## Co₂RhSn₃ (#65)
DFT (r2SCAN) results
average Bader volume of Co: 12.9 Å^3
average Bader volume of Rh: 18.4 Å^3
average Bader volume of Sn: 21.3 Å^3

## VNiPt₂ (#139)
DFT (r2SCAN) results
reflection dip wavelength λ_dip: 690 nm
reflectivity at the dip: 61 %

## Ti₄V₂Sn₃C₃ (#15)
DFT (r2SCAN) results
maximum sphere-projected spin moment: 0.64 Bohr magnetons
min E(other magnetic orders) − min E(altermagnetic orders): -6.9 meV per magnetic atom

## MoRhPt (#44)
DFT (r2SCAN) results
B0: 292 GPa

## La₂CoNi (#160)
r2SCAN+rVV10 results
electric field gradient (EFG) Vzz at cobalt nuclei: 0.42 ×10²¹ V/m²
asymmetry parameter η of the Co EFG tensor: 0.00
magnitude of CQ(Co): 4.24 MHz
highest ν_NQR(Co): 0.909 MHz
electric field gradient (EFG) Vzz at nickel nuclei: 1.09 ×10²¹ V/m²
asymmetry parameter η of the Ni EFG tensor: 0.00

## Sc8RhZn2 (C2/m)
DFT (r2SCAN) results
net magnetization: 0.074 T
Fermi-level spin polarization: 6 %

## NaLi₂LaAs₂ (#164)
DFT (r2SCAN) results
electron band mass: 0.54 m_e

## C₂₂H₁₈ (#2)
r2SCAN+rVV10 results
formation energy: 0.28 eV atom⁻¹

## Ni5GeP2 (Immm)
DFT (r2SCAN) results
ωp: 4.59 eV
rms Fermi velocity ⟨v_F²⟩^(1/2): 3.94 ×10⁵ m/s
λ × ρ0: 10.3 ×10⁻¹⁶ Ω m²
ħω_p,min: 4.16 eV
largest principal value of ωp: 5.25 eV
resistivity × MFP along the best axis: 8.59 ×10⁻¹⁶ Ω m²

## C14H14FeO7 (P21), 57Fe Mössbauer spectrum
r2SCAN+rVV10 results
Fe Mössbauer isomer shift with respect to α-iron: -0.18 mm/s
ΔEQ(Fe): -1.31 mm/s
electric field gradient (EFG) Vzz at iron nuclei: -7.44 ×10²¹ V/m²
asymmetry parameter η of the Fe EFG tensor: 0.61

## MgNiBr₄ (#166)
r2SCAN+U+rVV10 results
Ni atomic magnetic moment μ(Ni): 1.63 Bohr magnetons

## Y₂RhIr₃ (#166)
DFT (r2SCAN) results
ωp: 2.71 eV
rms Fermi velocity ⟨v_F²⟩^(1/2): 3.15 ×10⁵ m/s
λ × ρ0: 23.2 ×10⁻¹⁶ Ω m²
ħω_p,min: 2.69 eV
largest principal value of ωp: 2.72 eV
resistivity × MFP along the best axis: 22.9 ×10⁻¹⁶ Ω m²

## Cs₂NpPuSe₄ (#10)
r2SCAN+rVV10 results
electron band mass: 9.10 m_e

## Ti₂V₂In (#139)
DFT (r2SCAN) results
ωp: 2.44 eV
rms Fermi velocity ⟨v_F²⟩^(1/2): 2.01 ×10⁵ m/s
λ × ρ0: 18.8 ×10⁻¹⁶ Ω m²
ħω_p,min: 0.53 eV
largest principal value of ωp: 2.96 eV
resistivity × MFP along the best axis: 12.7 ×10⁻¹⁶ Ω m²

## Y3Pt4 (R-3)
DFT (r2SCAN) results
formation energy: -1.30 eV atom⁻¹

## La6Sn2SbSe3 (C2/m)
r2SCAN+rVV10 results
Se 4p partial density of states at the Fermi level per eV per Se atom: 0.042